With a dielectric-dependent hybrid+SOC, we obtain for a Pb0.5Ba0.5ZrO3/PbHfO3 heterostructure, coherently strained to (001)-oriented Pb0.5Ba0.5ZrO3 (remark: this method failed a lab check: barrier for electrons) an electron barrier from Pb0.5Ba0.5ZrO3 into PbHfO3 of -1.09 eV.